HISS gives C-for-O substitution near the interface of a-SiO2 capping a-InGaZnO4 (model 2) (4.0 Å from interface 1 on the amorphous InGaZnO4 side) (remark: one site in one model; one charge is only metastable; includes a wider rearrangement of the stack; an unsure charge correction; the same calculation in HSE06 missed its lab check) a transition level above valence band of amorphous InGaZnO4 (+4/+3) of 5.07 eV.